First-principles data

| compound | symmetry | method | unsigned quadrupole coupling constant (QCC) of Li [MHz] | highest Li NQR frequency [MHz] | EFG V$_{zz}$ (Zr) [×10²¹ V/m²] | asymmetry parameter of the electric field gradient at Zr | unsigned quadrupole coupling constant (QCC) of Zr [MHz] | highest Zr NQR frequency [MHz] |
|---|---|---|---|---|---|---|---|---|
| potassium lithium zirconium chloride KLiZrCl$_{6}$ | P$\bar{3}$1c, #163 | r²SCAN+rVV10 | 0.0071 | 0.0035 | -0.54 | 0.00 | 2.28 | 0.683 |